formula  system  method  remark  result
HfO$_{2}$($\bar{1}$11) (monoclinic, hydroxylated, 2.3 terminal OH nm⁻² + 2.3 bridging OH nm⁻²)  C atom (in C6H18N3Zr; bonded to 3 H and N; one of 6 alike) of the adsorbed product of the step O-H* + Zr(NMe2)4 → O-Zr(NMe2)3* + HNMe2, adsorbed at a surface density of 0.76 × 10¹⁴ per cm²  r2SCAN ΔSCF on r2SCAN+rVV10 geometries  its lab check passed, but had no case like this; the product may have lower forms  core-level C 1s binding energy (from the vacuum level of the adsorbate-free surface, calibrated to one measured line) 290.71 eV
bilayer 3R-WS$_{2}$ with stacking sequence AbA-BcB from bottom to top  biaxial strain of +4%, stacking sequence read from the bottom up, capital letters denote anions  r2SCAN+rVV10  not checked against measurements  interlayer spacing between the facing atomic planes 3.083 Å; electrostatic potential step (vacuum above minus below) -65.4 mV; interlayer shear mode of rigid layers 17.3 cm-1; interlayer breathing mode of rigid layers 29.6 cm-1; splitting of the top two valence bands at K 72 meV; mean electrostatic potential at the upper layer's atoms minus the lower's -65.5 mV
α-cristobalite SiO$_{2}$(101) with a single-silanol density of 4.9 nm⁻²  band of the antisymmetric Si-C stretch of CH3 bonded to Si (mixed with the skeletal bend at Si bonded to two C, Cl and O; rock of CH3 bonded to Si; one mode per cell) at the reacting site after the step O-H* + SiMe3Cl → O-SiMe2Cl* + CH4, 1.6 nm² supercell  rev-vdW-DF2  not checked against measurements; the product may have lower forms  infrared intensity (per cell, field normal to the surface) 1.0 km/mol
amorphous In-Ga-Zn oxide (In:Ga:Zn = 2:1:1)  Ga atom (neighbours O at 1.78, 1.84 and 1.89 Å; H at 1.71 Å; nearest metal Zn at 2.98 Å; 1.71 Å from the defect) at an O vacancy holding one H (charge -1; as H on metal; the missing O was bonded to 1 In and 2 Ga; nearest metals Ga at 1.9 Å, In at 2.0 Å, Ga at 2.7 Å, Zn at 3.1 Å and Zn at 3.3 Å)  r2SCAN ΔSCF  not checked against measurements; a learned potential made the glass; it may ionize in a larger cell; metals trap two of the electrons, and in HSE06 such forms are almost never as stable as charge +1; without the cell's charged background, about 0.2 eV higher per unit of positive charge  core-level Ga 2p binding-energy shift (relative to its element's mean in the defect-free film) 0.21 eV